Calculated properties

Crystal & Space group & System & Method & Remark & Result \\
\hline
ZnTi4GeC2 & P-6m2 & F at the C position (F_C), 1 in 8 & optB88-vdW & - & density of states N(E) averaged over approximately E_F ± 0.4 eV 0.529 states/eV per atom \\
LaCu2Bi2S2O4 & I4/mmm & neutral S vacancy, 33-atom cell & r2SCAN+D3(BJ) & - & density of states N(E) averaged over approximately E_F ± 0.4 eV 0.245 states/eV per atom \\
Be3MgGe4P8 & C2 & - & r2SCAN & - & formation energy from the elements -0.3 eV per atom \\
Fe2CrV & F-43m & Ru at the Fe position (Ru_Fe) (next to 4 Cr and 4 Fe), 12.5% Ru & PBEsol & - & density of states N(E) averaged over approximately E_F ± 0.4 eV 1.035 states/eV per atom; electron spin polarization in an energy window around E_F 18.31 %; total spin magnetic moment of the cell 11.49 μB; maximum local spin moment 1.992 μB \\
Ga4AlN4P & Imm2 & neutral N-on-P antisite, 50-atom cell, from the pure elements & PET-OMAD-S (machine-learned potential) & - & formation energy E_f -1.2 eV \\
CdHgSSe & Pm & Sb substituting for Cd (site 1 of 2), 1 in 8 & HSE06 & - & substitution energy E_sub 2.9 eV \\
Zn2Pt3(110) slab & P4/mmm & 7.9 Å film & PBEsol & - & surface energy σ 2.0 J m-2 \\
AlV8(110) slab & I4/mmm & 18.9 Å film & OFR2 & - & density of states N(E) averaged over approximately E_F ± 0.2 eV 1.456 states/eV per atom \\
K2YSbS4 & P2/m & neutral S vacancy (next to 2 Sb and 1 Y), 32-atom cell & r2SCAN & - & average outward displacement of the defect's nearest neighbors -0.103 Å; largest atomic shift in the host crystal 0.295 Å \\
CdZn4Se2Te3 & R3m & - & PET-OMat-S (machine-learned potential) & - & C44 14.72 GPa; Poisson's ratio (Voigt–Reuss–Hill average) 0.311; polycrystalline P-wave velocity 3.579 km/s; v_t (polycrystal) 1.874 km/s; Debye temperature from elastic wave velocities 204.5 K \\
W3Nb13 & Amm2 & neutral Nb monovacancy (V_Nb) (site 3 of 7), 32-atom cell, Nb-rich & optPBE-vdW & doubtful: it includes the strain energy of another functional's geometry & formation energy E_f 3.0 eV \\
Ga2AlB2As5 & Cm & (010) surface, 3.7 Å film & LDA & - & computed bandgap 1.4 eV \\
TiPd6Bi & P4/mmm & neutral Pd vacancy (next to 2 Bi, 8 Pd and 2 Ti), 32-atom cell, from the pure elements & PET-OMAD-S (machine-learned potential) & - & formation energy E_f 1.5 eV \\
ZnCu3Pt(100) slab & C2/m & 8.2 Å film & r2SCAN & - & electron work function 4.3 eV \\
AlGaZn2Ca(100) slab & I-4m2 & 6.1 Å film & PBEsol & - & surface energy σ 1.1 J m-2 \\
AlBa2 & P-62m & - & r2SCAN & - & mean atomic volume 44 Å^3/atom \\
RhNb3 & Fm-3m & - & optB88-vdW & doubtful: it includes the strain energy of another functional's geometry & formation energy from the elements -0.2 eV per atom \\
auricupride (Cu3Au) & - & In at the Cu position (In_Cu), 4.17% In & SG4 & - & density of states N(E) averaged over approximately E_F ± 0.4 eV 0.309 states/eV per atom \\
ZrY2P3(100) slab & I4/mmm & 7.7 Å film & HSEsol+SOC & doubtful: it includes the strain energy of another functional's geometry & surface energy σ 1.6 J m-2 \\
ordered Sn0.2Ge0.8 & C2/m & Al at the Sn position (Al_Sn), 1 in 6 & rSCAN & doubtful: it includes the strain energy of another functional's geometry & substitution energy E_sub -0.5 eV \\
ordered Mg0.5Hg0.25Zn0.25Se(100) slab & I-42m & 8.9 Å film & HSE06 & - & computed lowest direct band-gap energy E_dir 1.926 eV \\
3R-AgScO2(11-20) slab & - & 6.4 Å film & HSE06 & - & valence band maximum below the vacuum level 5.7 eV \\
YLaSeS(11-20) slab & R3m & 16.1 Å film & HSE06 & - & density of states N(E) averaged over approximately E_F ± 0.2 eV 0.469 states/eV per atom \\
SrTeO4(001) slab & C2/c & 8.2 Å film & HSE06 & - & valence band maximum below the vacuum level 6.8 eV \\
AuCsSe3(001) slab & C2/c & 14.1 Å film & HISS+SOC & - & computed lowest direct band-gap energy E_dir 2.735 eV \\
AcCuTeO6 & P312 & - & v2-sregTM & - & maximum local spin moment 0.957 μB \\
Sc3CoAl3Sn2 & P-62m & - & PBEsol & without LO-TO splitting & maximum zone-center phonon frequency (no LO-TO splitting) 373 cm⁻¹ \\
Ga4In2As3Sb3 & P31m & - & HSE06 & - & computed widest DOS gap near the Fermi level E_F 0.277 eV; computed E_LUMO − E_HOMO 0.277 eV \\
Sn2CaS3 & I4/mmm & - & rev-vdW-DF2 & doubtful: the gap is so narrow that the bands may be inverted & hole effective mass m_h* harmonically averaged over directions 0.084 m_0 \\
ordered In0.25Al0.75As(11-20) slab & P3m1 & 6.1 Å film & HSE06 & - & computed bandgap 1.7 eV \\
HfMnF6 & Fm-3m & neutral F monovacancy (V_F), 32-atom cell, from the pure elements & r2SCAN+rVV10 & doubtful: it includes the strain energy of another functional's geometry & formation energy E_f 6.7 eV \\
AlGaInN3 & Imm2 & - & PBEsol & doubtful & static k value 11 \\